DFT results

When a free-standing (100) film of 6 cation layers cut from polar orthorhombic (Pca21) ZrO2 (polar axis c, with 1 HCl taken up on each face per 26 Å² cell) is calculated with r2SCAN+rVV10 (remark: not checked against measurements; the bare film is only metastable), the reaction energy per HCl taken up by the bare film (negative if exothermic) is -1.728 eV. We ran one-shot HSE06 on r2SCAN+rVV10 orbitals and geometries on a slab model of the orthorhombic Pca21 HfO2 (011) surface (free-standing, 8 cation layers) (P ∥ c, 3 × (O → NH) per face, 37 Å² cell) (remark: not checked against measurements; includes the effect of the field from its faces' net charge; the bare film is only metastable; it may have no barrier to the lower form; only metastable) and found that its ΔE_rxn of the bare slab with NH3, evolving H2O, per O exchanged for NH (negative if exothermic) is 0.902 eV. We ran HSE06 on r2SCAN+rVV10 geometries on an unsupported 6-cation-layer Hf0.5Zr0.5O2 (100) slab cleaved from the antipolar Pbca phase (hkl relative to a 10.0 Å × 5.2 Å × 5.1 Å cell, alternating Hf and Zr cation planes, each surface covered with 1 HCl per 27 Å² cell) (remark: not checked against measurements; the bare film is only metastable) and found that its reaction energy per HCl taken up by the bare film (negative if exothermic) is -1.862 eV.